At the DD-PBE0 on HSE06 geometries level, the Sn–Zn complex (SnSi–ZnSi) in c-silicon (charge -1, spin 1/2, about C3v symmetry, nucleus: Si with 4 Si at 2.35 to 2.36 Å, 5.89 Å from the atom with the most spin, mean of 3 alike) shows an atomic spin population (Voronoi partitioning) of 0.030 electrons.